Computed values

| crystal | space group | case | theory | remark | result |
|---|---|---|---|---|---|
| Y4O(NO3)(OH)9 | P21 | - | r²SCAN | - | refractive indices for light polarised (at θ = 55° from z and φ = 180° from x) 1.676; refractive indices for light polarised (along b) 1.721; refractive indices for light polarised (at θ = 35° from z and φ = 0° from x) 1.730 |
| CuNi(CN)₄ | Cmcm, orthorhombic | - | r2SCAN+rVV10 and HSE06 | - | static permittivity 4.2 |
| Ga2P3O9F3 | P63/m | electrons | HSE06+SOC | - | Seebeck coefficient at 600 K (doping 1e+18 per cm³) -504 μV/K; Seebeck coefficient at 600 K (doping 1e+19 per cm³) -308 μV/K; Seebeck coefficient at 600 K (doping 1e+20 per cm³) -132 μV/K |
| AgSnVO₅ | C2/c, monoclinic | p-type transport | HSE06+SOC | The holes are so heavy that they may hop rather than move in bands, which the calculation assumes | Seebeck coefficient at 600 K (doping 1e+18 per cm³) 800 μV/K; Seebeck coefficient at 600 K (doping 1e+19 per cm³) 602 μV/K; Seebeck coefficient at 600 K (doping 1e+20 per cm³) 403 μV/K; Seebeck coefficient at 600 K (doping 1e+21 per cm³) 201 μV/K |
| alpha-BeH2 | Ibam | electrons | HSE06+SOC | - | highest power factor over relaxation time (300 K) 10 ×10¹⁰ W/(m K² s); highest power factor over relaxation time (600 K) 34 ×10¹⁰ W/(m K² s); highest power factor over relaxation time (900 K) 62 ×10¹⁰ W/(m K² s) |
| BiScSe₃ | P2₁/m, monoclinic | - | r2SCAN+rVV10 | - | mean phonon frequency (Bi) 75 cm-1; mean phonon frequency (Sc) 192 cm-1; mean phonon frequency (Se) 131 cm-1 |
| Ba₅In₄Te₄S₇ | Imm2, orthorhombic | evaluated at temperature T = 300 K | r2SCAN+rVV10 | - | lattice thermal conductivity 1.4 W/(m K); isotopically pure lattice thermal conductivity 1.4 W/(m K); lattice thermal conductivity in 100 nm grains 1.1 W/(m K); lattice thermal diffusivity 1.1 mm²/s; isochoric heat capacity 1.25 MJ/(m³ K); heat capacity weighted anharmonic linewidth percent of frequency 1.9 |
| Y₂ZnTiO₆ | R3, rhombohedral | - | r²SCAN | without LO-TO splitting | top optical phonon 691 cm⁻¹ |
| W3Te4Se2 | P-6m2 | - | r2SCAN and r2SCAN+rVV10 | - | static permittivity 13.6 |
| Ca₂N₂Se | P1̄, triclinic | - | r2SCAN and HSE06 | - | static permittivity 12.4 |
| CsCl-type CdO | - | p-type transport | HSE06+SOC | - | Seebeck coefficient at 300 K (doping 1e+18 per cm³) 1 μV/K; Seebeck coefficient at 300 K (doping 1e+19 per cm³) 6 μV/K; Seebeck coefficient at 300 K (doping 1e+20 per cm³) 39 μV/K; Seebeck coefficient at 300 K (doping 1e+21 per cm³) 98 μV/K |
| LaNiO2(O2) | P-1 | at 600 K | r2SCAN+U | - | median free path (heat carriers) 8.1 nm; median speed (heat carriers) 2.7 km/s; median lifetime (heat carriers) 2.9 ps |